Compound  Space group  Theory  Free-carrier plasma frequency ωp [eV]
Li3YIn4  R-3m  r2SCAN+rVV10, from the optical spectrum  4.88